First-principles data

Calculations on Ag7 Rh1 (Fm3̄m, #225) with r2SCAN+SOC yield a formation energy of 0.08 eV per atom. With DFT (PBEsol), we obtain for Ru2IrRhCo3 (Pm) a formation energy of 0.10 eV per atom. Calculations on Mo9 W1 (P4/mmm, #123) with HSE06 hybrid DFT (remark: doubtful: it includes the strain energy of another functional's geometry) yield a formation energy of 0.01 eV per atom. With r2SCAN meta-GGA, we obtain for Zr2AgIn (P4/mmm) a formation energy of -0.23 eV per atom. Calculations on Al4 As1 Ga2 P5 (P1, #1) with PET-MAD-S 1.6+D3(BJ) (machine-learned potential) yield a formation energy of -0.62 eV per atom. With BEEF-vdW, we obtain for Mo1 Ni3 P3 W2 (Amm2, #38) a formation energy of -0.41 eV per atom. With DFT (PBEsol), we obtain for Co2 Mo3 Ru10 Ta1 (I4/mmm, #139) a formation energy of -0.05 eV per atom. With r2SCAN meta-GGA, we obtain for Cu4 Ge1 (P4/nbm, #125) a formation energy of 0.16 eV per atom. With r2SCAN+D4, we obtain for Ga3 In1 N2 Sb2 (R3m, #160) a formation energy of 0.12 eV per atom. With DFT (PBEsol), we obtain for Ag1 Ba2 O4 (I4/mmm, #139) a formation energy of -1.67 eV per atom. Calculations on YNiAl4Ge2 (R-3m) with r2SCAN meta-GGA yield a formation energy of -0.57 eV per atom. Calculations on Al4GaN3As2 (P1) with HSE06 hybrid DFT yield a formation energy of -0.74 eV per atom. Calculations on HgZn2Se2Te (P3m1) with DFT (PBEsol) yield a formation energy of -0.42 eV per atom. Calculations on SrBiO3 (R3) with DFT-LDA (remark: doubtful: it includes the strain energy of another functional's geometry) yield a formation energy of -2.12 eV per atom. Calculations on Hf1 Nb2 Se6 Te2 Zr1 (Pm, #6) with DFT (PBEsol) (remark: doubtful: it includes the strain energy of another functional's geometry) yield a formation energy of -0.94 eV per atom. With HSE06 hybrid DFT, we obtain for Cd1 Hg1 O1 Se1 (Pca2₁, #29) (remark: doubtful: it includes the strain energy of another functional's geometry) a formation energy of -0.57 eV per atom. Calculations on Co1 Mn1 Zn2 (I4/mmm, #139) with SOGGA (remark: doubtful: it includes the strain energy of another functional's geometry) yield a formation energy of -0.02 eV per atom. Calculations on Al6 Cu3 Li1 Ni2 Zr6 (P6̄, #174) with DFT (PBEsol) yield a formation energy of -0.47 eV per atom. With DFT (PBEsol), we obtain for Mo2 Ta1 W6 (Imm2, #44) a formation energy of -0.06 eV per atom. With DFT (PBEsol), we obtain for Ir6 Mo1 V1 (P6̄m2, #187) a formation energy of -0.44 eV per atom. Calculations on Ta1 Ti4 Tl3 (Cmmm, #65) with PET-OMat-S (machine-learned potential) yield a formation energy of 0.09 eV per atom. With PET-OMat-S (machine-learned potential), we obtain for Br2 Cl4 Te1 Tl2 (I4/m, #87) a formation energy of -0.94 eV per atom. With DFT (PBEsol), we obtain for Al2 Nb1 Rh1 (P4/mmm, #123) a formation energy of -0.69 eV per atom. With HSE06 hybrid DFT, we obtain for Al1 In1 S2 (C2/m, #12) (remark: doubtful: it includes the strain energy of another functional's geometry) a formation energy of -0.91 eV per atom. With r2SCAN meta-GGA, we obtain for Ag2 Ca1 Ga1 (R3̄m, #166) a formation energy of -0.25 eV per atom. With HSE06 hybrid DFT, we obtain for Al2 Ga1 Ge2 Rh1 Sc3 (Amm2, #38) a formation energy of -0.97 eV per atom. Calculations on Ge2 Hf1 Nb1 Ni1 (C2/m, #12) with DFT (PBEsol) yield a formation energy of -0.65 eV per atom. With DFT (PBEsol), we obtain for As5 In6 Sb1 (P4̄m2, #115) a formation energy of -0.16 eV per atom. With optB88-vdW, we obtain for Ir1 W3 (Pm3̄n, #223) a formation energy of -0.02 eV per atom. With PET-OMAD-S (machine-learned potential), we obtain for Ga1 Hf4 N2 Sn1 (P6̄m2, #187) a formation energy of -1.20 eV per atom. Calculations on As2 Mn7 P2 (Amm2, #38) with r2SCAN meta-GGA yield a formation energy of -0.36 eV per atom. In the lab, SrZrO3 (Pnma) shows a formation enthalpy of -1778.2 kJ/mol, or -3.686 eV/atom (298 K). With rSCAN, we obtain for SrZrO3 (C2/c) (remark: doubtful: it includes the strain energy of another functional's geometry) a formation energy of -3.52 eV per atom.